Crystal, Symmetry, Case, Theory, Remark, E_f [eV]
Al₂Ga₃AsSb₄, "Imm2, orthorhombic", "neutral missing Sb atom (site 1 of 4), relative to the pure elements, supercell of 50 atoms", PET-MAD-S 1.6 (machine-learned potential), -, 3.26
β-RuP4, P-1, "neutral Ru-on-P antisite (site 1 of 6), 30-atom cell, P-rich", vdW-DF-cx, doubtful: it includes the strain energy of another functional's geometry, 4.98